DFT results

We ran DFT-HSE06 on Cd2Fe3Si [R-3m] (biaxial ε_∥ = +1.6%, (0001) plane) and found that its DOS within ~0.2 eV of E_F is 0.266 states/eV per atom, its spin polarization around the Fermi energy is -44.81 %, its largest local spin magnetic moment μ_spin is 3.016 μB and its mean in-plane normal stress in the tension-positive convention is 3.439 GPa.
When S2Te2WZr [P3m1] is calculated with DFT-r2SCAN, the DOS within ~0.2 eV of E_F is 0.296 states/eV per atom.
We ran BEEF-vdW on Al4NbRu5 [P4/mmm] and found that its DOS within ~0.2 eV of E_F is 0.634 states/eV per atom.
We ran DFT-r2SCAN on CuTaZn2 [P4/mmm] and found that its DOS within ~0.2 eV of E_F is 0.356 states/eV per atom, its average v_F is 7.000 10⁵ m/s, its direction-averaged ω_p is 6.267 eV, its ħω_p,ab is 6.789 eV, its free-carrier plasma energy in the c direction is 5.064 eV and its ρ × λ (directional average) is 10.31 10⁻¹⁶ Ω m².
When LaYS2 [R-3m] is calculated with WC+SOC, the DOS within ~0.2 eV of E_F is 0.525 states/eV per atom and the average v_F is 6.165 10⁵ m/s.
We ran vdW-DF2 on ScLaNi4 [F-43m] and found that its DOS within ~0.2 eV of E_F is 0.541 states/eV per atom.
When Te4V2Zn [C2/m] is calculated with DFT-PBEsol, the DOS within ~0.2 eV of E_F is 0.333 states/eV per atom, the spin polarization around the Fermi energy is 42.78 % and the largest local spin magnetic moment μ_spin is 1.961 μB.
We ran DFT-HSE06 on AlCuNi2 [Pmmm] and found that its DOS within ~0.2 eV of E_F is 0.228 states/eV per atom and its average v_F is 8.739 10⁵ m/s.
When MoTa3W2 [Cmm2] is calculated with DFT-PBEsol, the DOS within ~0.2 eV of E_F is 0.695 states/eV per atom, the VRH shear modulus G is 91.63 GPa, the Young's modulus E in the Hill approximation is 245.3 GPa, the direction-averaged ω_p is 7.071 eV, the ρ × λ (directional average) is 7.245 10⁻¹⁶ Ω m² and the Poisson's ratio (Hill) is 0.338.
When CrP [Cmcm] is calculated with DFT-PBEsol, the DOS within ~0.2 eV of E_F is 0.952 states/eV per atom and the average v_F is 2.438 10⁵ m/s.
When TiV4W [F-43m] (+2% (001) biaxial strain, out-of-plane dimension fixed) is calculated with HSEsol (remark: doubtful: the cells may differ in a second way, such as a distortion that only some of them made, so their differences needn't come from the stated change), the DOS within ~0.2 eV of E_F is 0.747 states/eV per atom, the strain energy per atom is 8.503 meV per atom and the mean in-plane normal stress in the tension-positive convention is 7.140 GPa.
We ran DFT-HSE06 on CuIrRhTi [Pmmm] and found that its DOS within ~0.2 eV of E_F is 0.651 states/eV per atom and its average v_F is 3.623 10⁵ m/s.
When AgPd7 [Fm-3m] is calculated with DFT-HSE06 (remark: doubtful), the DOS within ~0.2 eV of E_F is 1.335 states/eV per atom.
When HfZr2NbN4 [Pmm2] is calculated with DFT-r2SCAN, the DOS within ~0.2 eV of E_F is 0.359 states/eV per atom.
We ran BLYP on Au2Mn [I4/mmm] and found that its DOS within ~0.2 eV of E_F is 0.377 states/eV per atom, its spin polarization around the Fermi energy is -18.06 % and its largest local spin magnetic moment μ_spin is 3.923 μB. Measurements on it find an ordered moment of 3 μB (CaC2 type, for Mn).
We ran DFT-HSE06 on CaInSY2 [P4/mmm] and found that its DOS within ~0.2 eV of E_F is 0.395 states/eV per atom, its VRH shear modulus G is 38.05 GPa, its Young's modulus E in the Hill approximation is 93.66 GPa, its c11 is 158.4 GPa, its c12 is 17.66 GPa and its c13 is 11.48 GPa.
When Ga3ScSe2Te4 [R3m] is calculated with r2SCAN+rVV10, the DOS within ~0.2 eV of E_F is 0.309 states/eV per atom.
We ran optB88-vdW on Cu2LaMg [Fm-3m] and found that its DOS within ~0.2 eV of E_F is 0.796 states/eV per atom and its average v_F is 4.077 10⁵ m/s.
We ran DFT-r2SCAN on CuNi2Pt2Ru3 [Fmmm] (+2% (001) biaxial strain, out-of-plane dimension fixed) and found that its DOS within ~0.2 eV of E_F is 1.573 states/eV per atom, its strain energy per atom is 18.10 meV per atom and its mean in-plane normal stress in the tension-positive convention is 10.32 GPa.
We ran MS1 on Ag2BaP2 [I4/mmm] and found that its DOS within ~0.2 eV of E_F is 0.218 states/eV per atom.
When beta-MoGe2 [I4/mmm] is calculated with DFT (LDA), the DOS within ~0.2 eV of E_F is 0.234 states/eV per atom and the average v_F is 4.028 10⁵ m/s.
When Au3Ca2Ga [Pmm2] is calculated with DFT-r2SCAN, the DOS within ~0.2 eV of E_F is 0.477 states/eV per atom, the VRH shear modulus G is 20.90 GPa, the Young's modulus E in the Hill approximation is 56.41 GPa, the Poisson's ratio (Hill) is 0.349, the isotropic aggregate V_P is 3.123 km/s and the transverse elastic wave velocity in the polycrystal is 1.503 km/s.
We ran mBEEF on Co2NiSi6 [P-3m1] and found that its DOS within ~0.2 eV of E_F is 0.204 states/eV per atom.
When W3Nb [Ama2] is calculated with HISS+SOC (remark: doubtful), the DOS within ~0.2 eV of E_F is 0.577 states/eV per atom.
We ran r2SCAN+rVV10 on Cu2FeNi [P4mm] and found that its DOS within ~0.2 eV of E_F is 0.523 states/eV per atom, its average v_F is 5.061 10⁵ m/s, its spin polarization around the Fermi energy is -48.72 % and its largest local spin magnetic moment μ_spin is 2.961 μB.
We ran DFT (LDA) on HfMgZn [P4/nmm] and found that its DOS within ~0.2 eV of E_F is 0.642 states/eV per atom.
When Mo2Ru2CN [Pm] is calculated with r2SCAN+SOC, the DOS within ~0.2 eV of E_F is 0.514 states/eV per atom.
We ran GFN1-xTB (tight binding) on titanium monoxide (TiO) [P-62m] (biaxial ε_∥ = +4.5%, (0001) plane) and found that its DOS within ~0.2 eV of E_F is 1.058 states/eV per atom, its strain energy per atom is 42.49 meV per atom and its mean in-plane normal stress in the tension-positive convention is 12.96 GPa.
When Hg3KNa2PSb [R3m] is calculated with rev-vdW-DF2, the DOS within ~0.2 eV of E_F is 0.410 states/eV per atom.
When S4SnV [P2/m] is calculated with r2SCAN+D3(BJ), the DOS within ~0.2 eV of E_F is 0.336 states/eV per atom, the spin polarization around the Fermi energy is 86.60 % and the largest local spin magnetic moment μ_spin is 1.171 μB.
When Zr4CN2O [P2/m] is calculated with HSE12s, the DOS within ~0.2 eV of E_F is 0.251 states/eV per atom.
When Al4As3BBi2 [R3m] is calculated with DFT-HSE06, the DOS within ~0.2 eV of E_F is 0.053 states/eV per atom.